Within CCSD(T)//ωB97X-D3(BJ), gaseous TiF2(OH)2 (name: difluorodihydroxotitanium) (remark: not checked against measurements; a large triples correction) is found to have a vertical detachment energy (VDE) of the anion of 1.86 eV.